β-Ba3Ge4 (space group P42/mnm) | r2SCAN | avg. Bader charge (Ba): 1.23 e | avg. Bader charge (Ge): -0.92 e
LiPa$_5$Se$_8$ (space group No. 82) | r2SCAN | avg. Bader charge (Li): 0.91 e | avg. Bader charge (Pa): 1.80 e | avg. Bader charge (Se): -1.24 e
Sr$_3$NiScO$_6$ (space group No. 15) | r2SCAN+U | avg. Bader charge (Sr): 1.58 e | avg. Bader charge (Ni): 1.34 e | avg. Bader charge (Sc): 2.01 e | avg. Bader charge (O): -1.35 e
Cs$_2$WCl$_2$F$_4$ (space group No. 12) | r2SCAN+U+rVV10 | avg. Bader charge (Cs): 0.91 e | avg. Bader charge (W): 2.57 e | avg. Bader charge (Cl): -0.69 e | avg. Bader charge (F): -0.75 e
ZrIrZnAl (space group No. 216) | r2SCAN | avg. Bader charge (Zr): 1.55 e | avg. Bader charge (Ir): -2.85 e | avg. Bader charge (Zn): -0.25 e | avg. Bader charge (Al): 1.55 e
MgIn2Ga (space group P4/mmm) | r2SCAN | avg. Bader charge (Mg): 1.50 e | avg. Bader charge (In): -0.46 e | avg. Bader charge (Ga): -0.57 e
VRh$_2$Ir (space group No. 63) | r2SCAN | avg. Bader charge (V): 1.33 e | avg. Bader charge (Rh): -0.33 e | avg. Bader charge (Ir): -0.66 e
Li2Fe2NpO6 (space group C2/m) | r2SCAN+U | avg. Bader charge (Li): 0.90 e | avg. Bader charge (Fe): 1.50 e | avg. Bader charge (Np): 2.74 e | avg. Bader charge (O): -1.26 e